When an H atom (neighbours Zn at 1.71 Å (which has 3 O), Zn at 1.85 Å (4 O); nearest O at 2.50 and 2.57 Å) with the most spin in its sphere at interstitial H (charge 0; as H on metal; nearest metals Zn at 1.7 Å, Zn at 1.9 Å, In at 2.7 Å, Ga at 2.9 Å and Ga at 3.1 Å) in amorphous InGaZnO4 (cooled at 270 K/ps) is calculated with LAK on r2SCAN geometries (remark: a learned potential made the glass; the structure isn't a minimum in HSE06; this form is never the stable one in HSE06), the local s spin magnetization inside the PAW sphere is 0.159 electrons.